{"formula": "BaAlSnH (11-20) surface", "sg": "P3m1, trigonal", "case": "thickness t = 11.4 Å", "xc": "HSE06", "slab thickness d between the centres of the outermost atoms [angstrom]": 11.43, "minimum atomic pair distance r_min [angstrom]": 1.651}